Within HSE, Cs4Rb4ZnHgBi4 (C2/m) is found to have a cell volume per atom of 55.1 Å^3/atom.
InAl4As4Sb (Imm2) was studied in GGA-PBEsol, where its cell volume per atom equals 25.0 Å^3/atom.
ordered HfS₀.₂Se₁.₈ (No. 8) was studied in r²SCAN+D3(BJ), where its cell volume per atom equals 24.8 Å^3/atom.
Within GGA-PBEsol, Tl₂PdHgCl₆ (No. 12) is found to have a cell volume per atom of 27.7 Å^3/atom.
LaAg₂Zn (No. 166) was studied in PET-OMat-S (machine-learned potential), where its cell volume per atom equals 23.1 Å^3/atom.
Within r²SCAN, Y2PdGe2 (P4/mbm) is found to have a cell volume per atom of 20.6 Å^3/atom.
Sc₄Ag₂LiMg (No. 38) was studied in r²SCAN, where its cell volume per atom equals 20.8 Å^3/atom.
Within GGA-PBEsol, SrScPt2Ga2 (P-3m1) is found to have a cell volume per atom of 20.2 Å^3/atom.
Within GGA-PBEsol, IrSiTe (No. 14) is found to have a cell volume per atom of 19.2 Å^3/atom.
Within GGA-PBEsol, CePd2Al2In6 (C2/m) is found to have a cell volume per atom of 21.2 Å^3/atom.
Within HSE, Au3SnBi2 (Fmmm) is found to have a cell volume per atom of 24.8 Å^3/atom.
CdZn₂STe₂ (No. 8) was studied in GGA-PBEsol, where its cell volume per atom equals 26.7 Å^3/atom.
Within PET-OMat-S+D3(BJ) (machine-learned potential), ordered In₀.₅Ga₀.₅S (No. 8) (remark: doubtful: it relaxed to a cell whose proportions differ from the given one's by over 8%) is found to have a cell volume per atom of 21.9 Å^3/atom.
Within HSE, AlGa₅PAs₂Sb₃ (No. 8) is found to have a cell volume per atom of 25.3 Å^3/atom.
Within HSE, BaSr₂Lu₄O₉ (No. 146) is found to have a cell volume per atom of 15.7 Å^3/atom.
Within SevenNet-l3i5 (machine-learned potential), Ta11Nb (Cmmm) is found to have a cell volume per atom of 18.3 Å^3/atom.